{"compound": "TaSi4C5", "space_group": "R3m", "method": "DFT-PBEsol", "enthalpy of formation [eV atom⁻¹]": -0.1}
{"compound": "orthorhombic ordered Hf0.5Zr0.5MoN2", "space_group": "Pmm2, no. 25", "method": "DFT-PBEsol", "enthalpy of formation [eV atom⁻¹]": -1.2}
{"compound": "CsNiSi3O8", "space_group": "C2", "method": "PBE+U", "enthalpy of formation [eV atom⁻¹]": -2.7}
{"compound": "orthorhombic SnAgNiSb", "space_group": "Pmn21, no. 31", "method": "DFT-PBE", "enthalpy of formation [eV atom⁻¹]": 0.0}
{"compound": "orthorhombic SnMgSSe", "space_group": "Pmm2, no. 25", "method": "DFT-PBE", "enthalpy of formation [eV atom⁻¹]": -0.8}
{"compound": "FePSe3", "space_group": "R-3", "method": "vdW-DF-cx", "remark": "doubtful: it includes the strain energy of another functional's geometry", "enthalpy of formation [eV atom⁻¹]": -0.1}
{"compound": "tetragonal Al2CoRh", "space_group": "P4/mmm, no. 123", "method": "DFT-PBEsol", "enthalpy of formation [eV atom⁻¹]": -0.8}
{"compound": "rhombohedral Bi7Pt4Sb", "space_group": "R3, no. 146", "method": "MACE-MPA-0 (machine-learned potential)", "enthalpy of formation [eV atom⁻¹]": -0.3}
{"compound": "hexagonal Al2B2N3P", "space_group": "P-6m2, no. 187", "method": "r2SCAN+D3(BJ)", "enthalpy of formation [eV atom⁻¹]": -0.5}
{"compound": "rhombohedral HfCrCN", "space_group": "R3m, no. 160", "method": "DFT-PBE", "remark": "not the ground state", "enthalpy of formation [eV atom⁻¹]": -0.9}
{"compound": "cubic ZnIr4Zr", "space_group": "F-43m, no. 216", "method": "DFT (LDA)", "enthalpy of formation [eV atom⁻¹]": -0.3}
{"compound": "Ta3VC2N2", "space_group": "P3m1", "method": "DFT-r2SCAN", "remark": "doubtful: it includes the strain energy of another functional's geometry", "enthalpy of formation [eV atom⁻¹]": -0.8}
{"compound": "orthorhombic FeTbCa", "space_group": "Pnma, no. 62", "method": "DFT-PBE", "enthalpy of formation [eV atom⁻¹]": 0.1}
{"compound": "orthorhombic ZnSiO3", "space_group": "Pbcm, no. 57", "method": "DFT-r2SCAN", "enthalpy of formation [eV atom⁻¹]": -2.4, "expt.": "ZnSiO3 (phase not stated): formation enthalpy -306.95 kcal/mol (298 K)"}
{"compound": "WSSe", "system": "free-standing 2D crystal", "method": "DFT (LDA)", "enthalpy of formation [eV atom⁻¹]": -0.5}
{"compound": "rutile-type TaO2", "method": "DFT-PBE", "enthalpy of formation [eV atom⁻¹]": -2.6}
{"compound": "hexagonal Co12Sm2P7", "space_group": "P-6, no. 174", "method": "DFT-PBE", "enthalpy of formation [eV atom⁻¹]": -0.8}
{"compound": "SrPbTi2O6", "space_group": "P4/mmm", "method": "DFT-PBE", "enthalpy of formation [eV atom⁻¹]": -2.7}
{"compound": "Cd4Mg2S3Se3", "space_group": "P3m1", "method": "MACE-MPA-0 (machine-learned potential)", "enthalpy of formation [eV atom⁻¹]": -0.9}
{"compound": "ZrTaPdZn", "space_group": "P4mm", "method": "MACE-MPA-0 (machine-learned potential)", "enthalpy of formation [eV atom⁻¹]": -0.2}
{"compound": "trigonal Co8Ta3Mo", "space_group": "P3m1, no. 156", "method": "DFT (LDA)", "enthalpy of formation [eV atom⁻¹]": -0.3}
{"compound": "orthorhombic GeHf3O8", "space_group": "Cmcm, no. 63", "method": "MACE-MPA-0 (machine-learned potential)", "enthalpy of formation [eV atom⁻¹]": -3.2}
{"compound": "trigonal PtRb2F6", "space_group": "P-3m1, no. 164", "method": "SevenNet-0 (machine-learned potential)", "enthalpy of formation [eV atom⁻¹]": -2.1}
{"compound": "hexagonal Cr3BTeO9", "space_group": "P63, no. 173", "method": "PBE+U", "enthalpy of formation [eV atom⁻¹]": -2.2}
{"compound": "Fe2AlB2", "space_group": "Cmmm", "method": "AM05", "remark": "doubtful: it includes the strain energy of another functional's geometry", "enthalpy of formation [eV atom⁻¹]": -0.5}
{"compound": "orthorhombic ordered Al0.5Ga0.5As", "space_group": "Ima2, no. 46", "method": "PW91", "remark": "doubtful: it includes the strain energy of another functional's geometry", "enthalpy of formation [eV atom⁻¹]": -0.4}
{"compound": "tetragonal BiCuAu", "space_group": "P4/nmm, no. 129", "method": "PET-OMat-S (machine-learned potential)", "remark": "doubtful: it relaxed to a cell whose proportions differ from the given one's by over 8%", "enthalpy of formation [eV atom⁻¹]": 0.1}
{"compound": "triclinic SnGe2S2O4", "space_group": "P1, no. 1", "method": "SevenNet-l3i5 (machine-learned potential)", "enthalpy of formation [eV atom⁻¹]": -1.1}
{"compound": "trigonal ZnCaMgO3", "space_group": "P3m1, no. 156", "method": "DFT-PBE", "enthalpy of formation [eV atom⁻¹]": -2.2}
{"compound": "InBiSeTe2", "space_group": "R3m", "method": "r2SCAN+rVV10+SOC", "enthalpy of formation [eV atom⁻¹]": -0.4}
{"compound": "trigonal Ga2YN3", "space_group": "P-3m1, no. 164", "method": "DFT (LDA)", "remark": "doubtful: it includes the strain energy of another functional's geometry", "enthalpy of formation [eV atom⁻¹]": -0.8}
{"compound": "rhombohedral Sn2Co3Se2", "space_group": "R-3m, no. 166", "method": "SevenNet-0 (machine-learned potential)", "enthalpy of formation [eV atom⁻¹]": -0.3}